Calculations on the radium gold indium oxide Ra2AuInO4 [P4/mmm, tetragonal] (ε_biax = +1.5% in the (110) plane, all other strains zero) with PBEsol (remark: without LO-TO splitting) yield a highest Γ-point phonon frequency of 602 cm-1.

Calculations on MgZn7SSe7 [P3m1, trigonal] with WC (remark: doubtful: it includes the strain energy of another functional's geometry) yield a heat of formation of -0.68 eV atom⁻¹.

Calculations on Mg2Zn2S3Se [P3m1] (+2% uniaxial strain along [11-20], other dimensions held) with SOGGA yield an ε_∞ (isotropic average) of 5.342 and an isotropically averaged refractive index n(λ → ∞) of 2.311.

With PET-OMat-S (machine-learned potential), we obtain for the lanthanum nickel aluminum silicide La2Ni2AlSi [P4mm, tetragonal] a volume per atom of 20.9 Å³/atom.

With r²SCAN+rVV10, we obtain for intermetallic Pt4Pd6LiZn [I4/mmm, tetragonal] a heat of formation of -0.20 eV atom⁻¹.

With HSE06, we obtain for PdSiS3 [C2/m, monoclinic] a calculated VBM–CBM gap of 2.34 eV.

Calculations on Hf2TaC2N [I4mm, tetragonal] with AM05 yield a DOS within ~0.2 eV of E_F of 0.261 states/eV per atom.

Calculations on Tl4Au4Se2TeS [Imm2] with PBEsol yield a heat of formation of -0.14 eV atom⁻¹.